thermal ALD of iridium from cyclopentadienylbis(ethylene)iridium(I) and N2H4 on Ir(211), doses: 10 Pa for 2 s then 100 Pa for 10 s, with 5 s purges by a mean-field microkinetic model on rev-vdW-DF2 (worse than guessing on published processes) (remark: this model missed its lab check; every site acts as a step edge in the model; the precursor already loosens a ligand as it lands; the model has no sink for the precursor's carbon, so any that stays limits growth; no growth of Ir, with solid C favoured; that may be false, as this functional puts deposition too far uphill; not yet steady) → net Ir GPC at 100 °C 0.062 atoms/nm²